Computed values

Compound & Case & Functional & Remark & Result \\
\hline
unterminated wurtzite-phase ZnO(10-10) & recoil ejection of O from the surface, cell 1.34 nm², 0 K, highest O in the slab (3 O-Zn bonds to the surface) recoiling with 9.661 eV at 50° from the outward normal, azimuth random and open, single trajectory & r2SCAN molecular dynamics & may be off, as the trajectory didn't conserve energy well & force on oxygen directed back towards the surface at 7.75 fs 0.57 eV/Å; force on oxygen directed back towards the surface at 15.37 fs 3.12 eV/Å; force on oxygen directed back towards the surface at 25.42 fs 1.50 eV/Å; force on oxygen directed back towards the surface at 36.67 fs 1.23 eV/Å; force on oxygen directed back towards the surface at 52.91 fs 0.72 eV/Å; force on oxygen directed back towards the surface at 74.55 fs 0.20 eV/Å \\
clean α-Al2O3(0001) surface & recoil ejection of O from the surface, PKA: O, 3 O-Al bonds to the surface, depth 0.14 Å below the highest atom, recoil energy 15.08 eV at polar angle 50° from the outward normal, random unblocked azimuth, 1.37 nm² cell, 0 K, single MD trajectory & r2SCAN molecular dynamics & - & force on oxygen directed back towards the surface at 52.49 fs 0.57 eV/Å; force on oxygen directed back towards the surface at 61.26 fs 0.39 eV/Å; force on oxygen directed back towards the surface at 71.9 fs 0.30 eV/Å \\